Computed values

When LaCoIrGe₂ [I4̄m2, no. 119] is calculated with DFT-PBEsol, the lowest optical phonon at the zone centre (negative if imaginary) is 111.7 cm⁻¹. When NiCuAl₂ [P6̄m2, no. 187] is calculated with DFT-HSE06, the lowest optical phonon at the zone centre (negative if imaginary) is 113.9 cm⁻¹.